Simulation summary

Calculations on an O vacancy near the interface of amorphous Al2O3 on amorphous SiO2 (1.2 Å into the amorphous Al2O3 from interface 1) with r2SCAN meta-GGA (remark: one site in one model; shallow levels aren't counted; a nearby site is lower; a lower state of another sort isn't counted; includes a wider rearrangement of the stack; a lower structure may be missing) yield a q(E_F = E_VBM), a-Al2O3 of 2 e and a most stable charge state when E_F lies at the CBM of a-Al2O3 of 0.00 e.